First-principles data

r2SCAN run on InRhF6 (R-3, no. 148), Mn substitutional on Rh, 1 out of 4 finished: substitutional energy = -3.80 eV
PET-OMat-S (machine-learned potential) run on Nb6IrSn (Pm-3, no. 200), Pb substitutional on Sn, 1 out of 4 finished: substitutional energy = 1.29 eV